| Compound | Space group | System | Theory | Remark | Result |
|---|---|---|---|---|---|
| monoclinic hafnium dioxide | No. 14 | Si atom occupying a Hf lattice site neighboring a Ti atom occupying a Hf lattice site ($\mathrm{Si_{Hf}}$–$\mathrm{Ti_{Hf}}$), charge -1, spin 1/2, about C1 symmetry, nucleus: O with 1 Ti at 2.12 Å and 3 Hf at 2.13 to 2.21 Å, 2.12 Å from the atom with the most spin | r²SCAN on HSE06 geometries | in a test radical the isotropic part was over 25% off the all-electron value | isotropic part of the ¹⁷O hyperfine tensor 0.99 MHz; anisotropic ¹⁷O hyperfine coupling constant b (A∥ = a + 2b) -2.63 MHz |
| α-Al2O3 | R-3c | F on O's site next to Ge on Al's site, charge +1, spin 1/2, about C1 symmetry, nucleus: O with 3 Al at 1.86 to 1.98 Å and 1 Ge at 2.09 Å, 2.09 Å from the atom with the most spin | HSE06 hybrid DFT | this charge is never the stable one | isotropic part of the ¹⁷O hyperfine tensor -56.5 MHz; anisotropic ¹⁷O hyperfine coupling constant b (A∥ = a + 2b) -13.5 MHz; C$_Q$(¹⁷O) 2.65 MHz; nuclear quadrupole coupling asymmetry η 0.48; net spin within the atom's Voronoi cell 0.080 electrons; l = 0 projected spin population in the atom's PAW sphere 0.007 electrons |